First-principles data

compound, symmetry, system, method, remark, result
chalcopyrite CuInS2, I-42d, (110) surface, DFT-r2SCAN, "on (110), next to In and S", barrier to splitting adsorbed H2 in r2SCAN 0.77 eV; barrier to splitting gaseous H2 in r2SCAN 0.7 eV; energy of H2's fragments side by side in r2SCAN -0.20 eV; transition-state energy for splitting H2 in r2SCAN 0.70 eV
LiNiSn, P63/mmc, (10-12) surface plane, DFT-r2SCAN, "on (10−12), next to Ni", barrier to splitting adsorbed H2 in r2SCAN 0.11 eV; transition-state energy for splitting H2 in r2SCAN -0.22 eV; energy of H2's fragments side by side in r2SCAN -0.48 eV
TlCu6Pd25S14, Cm, (001) surface, DFT-r2SCAN, "on the Pd side of (001), next to Pd", barrier to splitting adsorbed H2 in r2SCAN 0.22 eV; energy of H2's fragments side by side in r2SCAN -0.50 eV; transition-state energy for splitting H2 in r2SCAN -0.35 eV
Pd8AsS, P-4, (100) surface plane, DFT-r2SCAN, "on (100), next to Pd", barrier to splitting adsorbed H2 in r2SCAN 0.18 eV; transition-state energy for splitting H2 in r2SCAN -0.25 eV; energy of H2's fragments side by side in r2SCAN -0.98 eV
NiCu5SnGe, Pm, (100) surface plane, DFT-r2SCAN, "on the CuGe side of (100), next to Cu and Ni", barrier to splitting adsorbed H2 in r2SCAN 0.00 eV; energy of H2's fragments side by side in r2SCAN -0.40 eV
Nb4N5, I4/m, (001) surface plane, DFT-r2SCAN, "on (001), next to N and Nb", barrier to splitting adsorbed H2 in r2SCAN 0.61 eV; barrier to splitting gaseous H2 in r2SCAN 0.43 eV; energy of H2's fragments side by side in r2SCAN -0.21 eV; transition-state energy for splitting H2 in r2SCAN 0.43 eV
CoNi3Ge4, Pm, (011) surface plane, DFT-r2SCAN, "on the first side of (011), next to Co", barrier to splitting adsorbed H2 in r2SCAN 0.07 eV; transition-state energy for splitting H2 in r2SCAN -0.26 eV
Ni2Cu2Zn3Sn, P-4m2, (100) surface plane, DFT-r2SCAN, "on the NiCuZn2 side of (100), next to Ni", barrier to splitting adsorbed H2 in r2SCAN 0.09 eV; transition-state energy for splitting H2 in r2SCAN -0.24 eV
NiCu4Ge, P21/m, (001) surface plane, DFT-r2SCAN, "on (001), next to Ni", barrier to splitting adsorbed H2 in r2SCAN 0.30 eV; transition-state energy for splitting H2 in r2SCAN -0.06 eV
Y2BiO2, P-3m1, (01-11) surface, DFT-r2SCAN, "on (01−11), next to O and Y", barrier to splitting adsorbed H2 in r2SCAN 0.88 eV; barrier to splitting gaseous H2 in r2SCAN 0.78 eV; energy of H2's fragments side by side in r2SCAN 0.64 eV; transition-state energy for splitting H2 in r2SCAN 0.78 eV
RhPdAuIn2, Cmmm, (511) surface, DFT-r2SCAN, "on (511), next to Rh", barrier to splitting adsorbed H2 in r2SCAN 0.03 eV; transition-state energy for splitting H2 in r2SCAN -0.52 eV
Zr2InN, P63/mmc, (10-10) surface, DFT-r2SCAN, "on (10−10), next to Zr", barrier to splitting adsorbed H2 in r2SCAN 0.23 eV; transition-state energy for splitting H2 in r2SCAN 0.00 eV; energy of H2's fragments side by side in r2SCAN -1.33 eV